Simulation summary

When polar orthorhombic (Pca21) ZrO2 with Mg on 3.12% of the cation sites and compensating vacancies on 1.56% of the O sites ((111) film at +2% biaxial strain, one quasi-random Zr31MgO63 cell, lowest unconstrained path found for polarization reversal in 32 formula units) is calculated with DFT-r2SCAN (remark: not checked against measurements), the ΔEsw (switching barrier) is 14.2 meV per formula unit. We ran DFT (LDA) on wurtzite GaN with B on 8.33% of the cation sites ((0001) film at 0% biaxial strain, one quasi-random Ga44B4N48 cell, lowest unconstrained path found for polarization reversal in 48 formula units) (remark: not checked against measurements) and found that its ΔEsw (switching barrier) is 119.2 meV per formula unit. When wurtzite GaN ((0001) film at -3% biaxial strain, lowest unconstrained path found for polarization reversal in 48 formula units) is calculated with DFT (LDA) (remark: not checked against measurements), the ΔEsw (switching barrier) is 149.0 meV per formula unit. We ran HSE06 on r²SCAN+rVV10 geometries on wurtzite GaN doped with Sc (25% of all cation sites), with the dopants restricted to alternating c-planes (unstressed, Ga36Sc12N48 simulation cell, polarization switching of 48 f.u. along the lowest unconstrained path identified) (remark: not checked against measurements) and found that its ΔEsw (switching barrier) is 85.7 meV per formula unit.